pentamolybdenum trisilicide (I4/mcm, tetragonal), anti-site disordering, degree of long-range order η = 0.76, 1 for perfect order, 0 for a random alloy by PBEsol -> N(E_F) 0.65 states/(eV atom), energy per atom relative to the perfect crystal 0.176 eV per atom